First-principles data

With DFT-LDA, we obtain for CoTi2 (space group I4/mcm, tetragonal) a ΔE_f of -0.32 eV per atom.